Simulation summary

Calculations on Hf4NiSi [I422] with r2SCAN yield a wavelength (dip in reflectance) of 520 nm and a reflectance (dip in reflectance) of 45 %.
With r2SCAN, we obtain for Ti3Sn [Pm-3m] a wavelength (dip in reflectance) of 400 nm and a reflectance (dip in reflectance) of 41 %.
With r2SCAN, we obtain for Y3Cu4Ge2 [P-62m] a wavelength (dip in reflectance) of 580 nm and a reflectance (dip in reflectance) of 45 %.
Calculations on Zr3PtAu2Al3 [P-62m] with r2SCAN yield a wavelength (dip in reflectance) of 700 nm and a reflectance (dip in reflectance) of 49 %.
Calculations on La2Pd4GaP3 [P-4m2] with r2SCAN yield a wavelength (dip in reflectance) of 550 nm and a reflectance (dip in reflectance) of 38 %.
Calculations on Ir6Zn5Sn [Immm] with r2SCAN yield a wavelength (dip in reflectance) of 670 nm and a reflectance (dip in reflectance) of 43 %.
With r2SCAN, we obtain for Y4RuZn3 [Pmmm] a wavelength (dip in reflectance) of 740 nm and a reflectance (dip in reflectance) of 43 %.
With r2SCAN, we obtain for Y4Ag3Sn [I4/mmm] a wavelength (dip in reflectance) of 440 nm and a reflectance (dip in reflectance) of 39 %.
With r2SCAN, we obtain for ScMgPdIn [F-43m] a wavelength (dip in reflectance) of 460 nm and a reflectance (dip in reflectance) of 34 %.
Calculations on ordered V2In0.5Al0.5 [P4/mmm] with r2SCAN yield a wavelength (dip in reflectance) of 690 nm and a reflectance (dip in reflectance) of 50 %.
Calculations on LaCu3Ga2 [P6_3/mmc] with r2SCAN yield a wavelength (dip in reflectance) of 420 nm and a reflectance (dip in reflectance) of 42 %.
With r2SCAN, we obtain for BaZn [Pm-3m] a wavelength (dip in reflectance) of 660 nm and a reflectance (dip in reflectance) of 50 %.
With r2SCAN, we obtain for ScIrB4 [Pbam] a wavelength (dip in reflectance) of 520 nm and a reflectance (dip in reflectance) of 40 %.
With r2SCAN+rVV10, we obtain for SrLaRh [P3m1] a wavelength (dip in reflectance) of 420 nm and a reflectance (dip in reflectance) of 43 %.
Calculations on Y3Au2Zn [P4/mmm] with r2SCAN yield a wavelength (dip in reflectance) of 400 nm and a reflectance (dip in reflectance) of 35 %.
With r2SCAN, we obtain for Sc5Ni4In [P4/mmm] a wavelength (dip in reflectance) of 610 nm and a reflectance (dip in reflectance) of 36 %.